DFT results

β-Ga2O3 (C2/m, no. 12), substitutional P on the O site (P_O), on the O site with 4 Ga neighbours at a mean 2.01 Å, and after taking an electron on the O site with 3 Ga neighbours at a mean 1.87 Å, net spin 0 μB at charge +7 and 1 μB at charge +6; HSE06 hybrid DFT (remark: it has rearranged away from the named sites; the same atoms are lower as another defect; one charge is never the lowest (negative U); an unsure charge correction); mass-weighted displacement ΔQ between the charge states (+7/+6): 13.48 amu^½ Å; largest displacement of an atom between the charge states (+7/+6): 1.77 Å
monoclinic HfO2, complex of substitutional W on the Hf site and substitutional Mg on the Hf site (W_Hf–Mg_Hf), charge -1, spin 1/2, about C1 symmetry, nucleus: O with 1 W at 1.96 Å, 1 Hf at 2.03 Å and 1 Mg at 2.04 Å, 1.96 Å from the atom with the most spin; DD-PBE0 on HSE06 geometries; isotropic ¹⁷O hyperfine coupling a: -0.40 MHz; axial ¹⁷O hyperfine coupling b (A∥ = a + 2b): -5.96 MHz; quadrupole coupling eQVzz/h of ¹⁷O: -2.93 MHz; net spin on the atom (in its Voronoi cell): 0.040 electrons